First-principles data

We ran r2SCAN on the hydrogen interstitial in ZrTa4B10 (P6/mmm) and found that its binding energy Eb of one inserted H atom is -1.92 eV, its relaxation volume of one H interstitial is 2.7 Å³ and its change in total magnetization of the cell upon insertion of one H atom is 0.00 μB.

We ran r2SCAN on the hydrogen interstitial in DyGa3 (Pm-3m) (remark: 4f moments left out) and found that its binding energy Eb of one inserted H atom is -0.59 eV, its relaxation volume of one H interstitial is 5.2 Å³ and its change in total magnetization of the cell upon insertion of one H atom is 0.00 μB.